DFT results

HSE gives lutetium replacing hafnium adjacent to interstitial copper in baddeleyite-type HfO2 (charge +1, spin 1/2, about C1 symmetry, nucleus: Hf with 7 O at 2.05 to 2.20 Å and 1 Cu at 2.55 Å, 2.55 Å from the atom with the most spin) (remark: hardly checked against measurements for such a metal; the isotropic part lacks core polarization) an A_iso(¹⁷⁷Hf) of -5.50 MHz and a ¹⁷⁷Hf dipolar HFC A_dip (A∥ = A_iso + 2A_dip) of -0.30 MHz.